{"formula": "non-crystalline In–Ga–Zn oxide with [In]:[Ga]:[Zn] = 5:1:3", "case": "in the absence of defects", "xc": "r²SCAN with semicore states", "remark": "such values missed their lab check; a learned potential made the glass", "mean absolute ¹⁷O quadrupolar coupling constant C_Q averaged over 4 quenched samples [MHz]": 2.97, "minimum over 4 quenched structures of the average absolute quadrupolar coupling C_Q for ¹⁷O [MHz]": 2.79, "¹⁷O NMR quadrupolar coupling C_Q (mean absolute value, maximum over 4 melt-quench models) [MHz]": 3.10, "scatter (1σ) of the mean size of the quadrupole coupling C_Q of ¹⁷O (over 4 quenched samples) [MHz]": 0.15, "mean size of the quadrupole coupling C_Q of ⁶⁷Zn (mean over 4 quenched samples) [MHz]": 21.7, "mean size of the quadrupole coupling C_Q of ⁶⁷Zn (lowest of 4 quenched samples) [MHz]": 20.2}
{"formula": "amorphous In2O3 (a-In2O3)", "case": "108 O atoms, quenched, defect-free, sample ID 2", "xc": "HSE06 on r²SCAN geometries", "remark": "such values missed their lab check; a learned potential made the glass", "mean absolute ¹⁷O NQCC (C_Q) over all O nuclei [MHz]": 3.51, "site-averaged magnitude of the ¹⁷O NMR quadrupolar coupling C_Q (45 sites with 3 metal atoms in the first coordination shell) [MHz]": 5.06, "site-averaged magnitude of the ¹⁷O NMR quadrupolar coupling C_Q (62 sites with 4 metal atoms in the first coordination shell) [MHz]": 2.41}
{"formula": "amorphous InGaZnO4 (cooled at 3 K/ps)", "case": "96 O atoms, defect-free, quenched sample 5", "xc": "HSE06 on r²SCAN geometries", "remark": "such values missed their lab check; a learned potential made the glass", "mean absolute ¹⁷O NQCC (C_Q) over all O nuclei [MHz]": 3.92, "site-averaged magnitude of the ¹⁷O NMR quadrupolar coupling C_Q (50 sites with 3 metal atoms in the first coordination shell) [MHz]": 4.75, "site-averaged magnitude of the ¹⁷O NMR quadrupolar coupling C_Q (45 sites with 4 metal atoms in the first coordination shell) [MHz]": 3.03}
{"formula": "amorphous InGaO_x (In/Ga = 1/1)", "case": "108 O atoms, quenched, defect-free, sample ID 1", "xc": "r²SCAN with semicore states", "remark": "such values missed their lab check; a learned potential made the glass", "mean absolute ¹⁷O NQCC (C_Q) over all O nuclei [MHz]": 4.12, "site-averaged magnitude of the ¹⁷O NMR quadrupolar coupling C_Q (68 sites with 3 metal atoms in the first coordination shell) [MHz]": 4.99, "site-averaged magnitude of the ¹⁷O NMR quadrupolar coupling C_Q (40 sites with 4 metal atoms in the first coordination shell) [MHz]": 2.63}